First-principles data

| crystal | space group | system | theory | remark | result |
|---|---|---|---|---|---|
| alpha-Al2O3 | R-3c | interstitial Mo, in its lowest form at each charge | DD-r²SCAN | not checked against measurements | relaxation volume in charge state 0 17.4 Å³; formation energy sensitivity to equibiaxial tensile strain in the (001) plane for the defect with charge 0, ∂E_form/∂ε -457 meV/%; strain derivative of the defect formation energy under uniaxial tension along [100], charge state 0 -161 meV/% |
| BN | F-43m | Fe(B) center, neutral defect with 5 unpaired electrons, concentration 1 × 10²⁰ cm⁻³ | r²SCAN + T-matrix and Boltzmann transport | this method missed its lab check; leaves out scattering by the defect's spin or reorientation | phonon heat conductivity at a temperature of 200 K 537 W/m-K; phonon heat conductivity at a temperature of 400 K 303 W/m-K; phonon heat conductivity at a temperature of 600 K 255 W/m-K |
| amorphous MoO3 with 4.1 OH per nm² (a model of molybdenum's native oxide) | - | MoO2Cl2 adsorbed on a full inhibitor layer of (dimethylamino)trimethylsilane (bound by SiMe3(NMe2) + H* → SiC3H9* + C2H7N; 2.7 per nm²), less one molecule per cell,, 1.46 nm² cell | transition-state theory on optB88-vdW//r²SCAN+rVV10 | not checked against measurements; one patch of a glass that a learned potential made; with estimated vibrations | k_B T² d ln k_des/dT for molecular desorption at 400 °C 1.01 eV; base-10 logarithm of the rate constant for desorption of the intact molecule in s⁻¹ at 250 °C 8.4; base-10 logarithm of the rate constant for desorption of the intact molecule in s⁻¹ at 400 °C 10.6; base-10 logarithm of the rate constant for desorption of the intact molecule in s⁻¹ at 550 °C 11.9 |
| 2H-MoSe2 | P63/mmc | Ru(i) center, using elemental reference phases for the atomic chemical potentials | r²SCAN+rVV10 with HSE06 band edges | a lower state may be missing; not checked against measurements | formation energy (E_F = E_g/2) 3.37 eV; equilibrium charge state for a mid-gap Fermi level 0.00 e |
| bare Ir(111) slab | - | Cl atom (bonded to Si, and to Ir of the surface) of intact adsorbed SiMe3Cl, surface concentration Γ = 0.98 nm⁻² | r²SCAN ΔSCF on r²SCAN+rVV10 geometries | its lab check passed, but had no case like this; at best metastable, as a reacted form is lower | Fermi-referenced Cl 2p3/2 XPS binding energy calibrated to a single measured peak 199.26 eV |
| C | Fd-3m | Li on C's site, charge -3, atom: C with 3 C at 1.48 Å and 1 Li at 1.73 Å, 1.7 Å from the defect | r²SCAN ΔSCF | such values missed their lab check | E_B(C 1s) − E_B(C 1s, perfect crystal) -5.85 eV; initial-state C 1s binding-energy shift with respect to the pristine crystal -5.91 eV; final-state term of the C 1s CLS (referenced to the defect-free bulk) 0.06 eV |
| B2 RuAl | - | Cr(Al) center | RPBE | not checked against measurements | isotropic elastic dipole (positive for lattice expansion) -1.9 eV |
| Zr | P63/mmc | vacancy-mediated migration of Mo, substitutional on the Zr site, paired with V_Zr | PBEsol on r²SCAN geometries | not checked against measurements | impurity–vacancy binding energy (positive if attractive) 0.20 eV |
| H/Si(001)-(2×1) (fully covered apart from the reacting sites) | - | band of the antisymmetric stretch of H bonded to Ge and Si (one mode per cell) at the reacting site after the step Cl* + H* → HCl(g) (with both atoms from the first of two neighbouring top atoms that aren't dimerised (SiH-Cl and GeH-H); each site atom also has an outer H), cell area 2.4 nm² | r²SCAN+rVV10 | not checked against measurements; this method's intensities are noisy on Si and Ge, and weak ones by twofold or more; the product may have lower forms | I_IR per cell (E ⊥ surface) 7.4 km/mol |
| aqueous oxidation of the Si-H bond of Si(NH2)3-H (a cluster model of hydrogen-rich nitride or polysilazane) by HO2⁻ | - | 1 M etchant, +3 explicit H2O, multi-step oxidation | PBE0-D3(BJ)/SMD//B3LYP-D4 | this method missed its lab check | relative Gibbs energy of the pre-reactive complex (25 °C, separated reactants as zero) 9.9 kJ/mol; Gibbs free energy of the first transition state (Si-O bond formation) relative to the separated reactants at 25 °C 39.0 kJ/mol; ΔG(INT) vs. separated reactants (adduct, 25 °C) 15.9 kJ/mol; ΔG(TS2) vs. separated reactants (O–H formation, Si–H and O–O scission, H transfer, 25 °C) 49.1 kJ/mol; product-complex free energy at 25 °C, referenced to the free reactants -436.2 kJ/mol |
| wurtzite AlN | P63mc | N(i) center, charge -2, spin 1/2, about Cs symmetry, nucleus: N with 4 Al at 1.75 to 1.97 Å, with the most spin | r²SCAN on HSE06 geometries | this charge is never the stable one; in a test radical the isotropic part was over 25% off the all-electron value | ¹⁴N isotropic hyperfine coupling constant 55.7 MHz; ¹⁴N dipolar HFCC A_dip (A∥ = A_iso + 2A_dip) 23.8 MHz |
| gas-phase ion-pair formation e⁻ + Al(NEt2) → Al⁻ + NEt2⁺ (rearranged) + e⁻ | - | - | B2GP-PLYP-D3(BJ)//ωB97X-D3(BJ) | not checked against measurements | thermodynamic threshold energy at 0 K 8.47 eV |
| Ru(0001) (clean surface) | - | reaction Ta(NMe2)5 → Ta(NMe2)4* + NMe2* (Ta(NMe2)5 = pentakis(dimethylamido)tantalum), 1.01 nm² supercell | rev-vdW-DF2//r²SCAN+rVV10 | not checked against measurements | reaction energy with the products still adsorbed, referenced to the separated reactants -2.60 eV |
| an isolated pair of neutral N and Mg atoms | - | lowest electronic state found, relative to the separate atoms | scalar-relativistic LDA | not checked against measurements | pair interaction energy at an interatomic distance of 0.07 Å 10901.4 eV; pair interaction energy at an interatomic distance of 0.1 Å 6473.3 eV; pair interaction energy at an interatomic distance of 0.125 Å 4541.7 eV; pair interaction energy at an interatomic distance of 0.15 Å 3347.8 eV; pair interaction energy at an interatomic distance of 0.2 Å 2027.0 eV; pair interaction energy at an interatomic distance of 0.25 Å 1334.6 eV |
| amorphous In-Ga-Zn oxide (In:Ga:Zn = 4:1:1) | - | O atom (bonded to 2 In and 1 Zn; to 3 In and 1 Zn without the defect; 1.48 Å from the defect) at interstitial H (charge -1; as a hydroxyl; nearest metals In at 2.4 Å, Zn at 2.6 Å, In at 2.8 Å, In at 2.8 Å and In at 3.1 Å) | HSE06 on r²SCAN geometries | such values missed their lab check; a learned potential made the glass; metals trap two of the electrons, and in HSE06 such forms are almost never as stable as charge +1; includes a lasting rearrangement of the glass | ¹⁷O QCC (C_Q) 2.67 MHz |
| amorphous In-Zn oxide (In:Zn = 1:1) | - | O atom (of a hydroxyl; neighbours In at 2.15 Å (which has 6 O), In at 2.24 Å (5 O), In at 2.36 Å (6 O); H at 1.065 Å; 1.06 Å from the defect) at interstitial H (charge +1; as a hydroxyl; nearest metals In at 2.6 Å, In at 2.6 Å, In at 2.7 Å, In at 2.8 Å and In at 2.8 Å) | r²SCAN with a full core hole | such values missed their lab check; a learned potential made the glass; includes a lasting rearrangement of the glass | chemical shift of the O K absorption edge onset vs. the same atom with the defect absent 0.91 eV; O K-edge XAS centroid shift vs. the same atom in the defect-free structure 0.72 eV |
| rock salt GaN with Er on 41.7% of the cation sites | - | stress-free, one quasi-random Ga28Er20N48 cell | HSE06 on r²SCAN+rVV10 geometries | not checked against measurements; 4f levels left out | ΔE_VBM with respect to the wurtzite phase (aligned at anion sites) 0.59 eV; CBM offset from the wurtzite phase with alignment at the anions 0.15 eV |
| ordered Hf0.5Zr0.5O2 | Pc | Co(Hf) center, ordered alloy, lowest-energy configuration for each charge state | HSE06 | the supercell may bias an open shell's anisotropy; not checked against measurements | lowest diagonal component of the elastic dipole tensor in its principal axes, for charge state -2 and a Fermi level at the valence band edge (positive if it swells the crystal) -0.6 eV; P_2 (principal elastic dipole components ordered P_1 ≤ P_2 ≤ P_3, positive = expansive), q = -2, E_F = E_VBM 5.6 eV; largest principal elastic dipole component, q = -2, Fermi level referenced to and set at the VBM (positive sign for lattice dilation) 6.9 eV |
| N-decorated O vacancy near the interface of amorphous Al2O3 on amorphous InGa3Zn2O8 | - | distance from interface 2 into the amorphous InGa3Zn2O8: 0.8 Å | HISS | one site in one model; shallow levels aren't counted; includes a wider rearrangement of the stack | energetically favored charge state with the Fermi level at the top of the valence band of amorphous InGa3Zn2O8 4 e; stable defect charge for the Fermi level at the bottom of the conduction band of amorphous InGa3Zn2O8 -1 e |
| bare Mo(110) slab | - | surface Mo atom (bonded to 10 Mo, and to Co of the adsorbate; 0.1 Å above the adsorbate-free surface's top heavy atom; one of 3 alike) beside the adsorbed product of the step Co(C5H5)(CO)* → Co(C5H5)* + CO* (earlier: CoCp(CO)2 dissociates at its bond to CO), surface concentration Γ = 0.89 nm⁻² | PBEsol ΔSCF on r²SCAN+rVV10 geometries | its lab check passed, but had no case like this; the product may have lower forms | Fermi-referenced Mo 3d5/2 XPS binding energy calibrated to a single measured peak 227.82 eV; ΔE_B(Mo 3d5/2) relative to the substrate line -0.08 eV |
| TaNBr4 adsorbed on N-terminated ε-TaN(10-11) | - | - | r²SCAN+rVV10//rev-vdW-DF2 | the same calculation in rev-vdW-DF2 missed its lab check; some starts fell apart, so it may be short-lived | ΔE_form (ref. Ta(s), HBr(g), NH3(g), H2(g)) -9.38 eV |
| IrO2 | P42/mnm | W(Ir) center | r²SCAN | not checked against measurements | heat of solution of tungsten (references: bulk W and bulk Ir) -3.58 eV |
| reaction CO* → C* + O* on Si-terminated C54-TiSi2(111) precovered with 13.2 Si per nm² | - | surface cell area 1.36 nm² | harmonic transition-state theory on r²SCAN+rVV10//rev-vdW-DF2 | the same calculation in rev-vdW-DF2 missed its lab check on clean surfaces' barriers; the surface itself rearranges; the search may have missed a lower arrangement of the layer | log10(k_f/s⁻¹) at 200 °C 12.2; log10(k_f/s⁻¹) at 300 °C 12.4; log10(k_f/s⁻¹) at 400 °C 12.5; log₁₀(k_−1/s⁻¹), reverse step, per site with θ = 1 for each reacting adsorbate, T = 300 °C -2.5; log10 of the reactive sticking coefficient at 300 °C 0.0 |
| gas-phase reaction TiCp(NMe2)3 → TiCpH(NMe2)2 + MeN=CH2 | - | - | ωB97M-V//PBE0-D3(BJ) | not checked against measurements | one-step activation enthalpy at 298 K 206.8 kJ/mol; one-step activation free energy at 298 K and 1 bar 215 kJ/mol; one-step activation free energy at 500 K and 1 bar 219 kJ/mol; one-step activation free energy at 700 K and 1 bar 223 kJ/mol |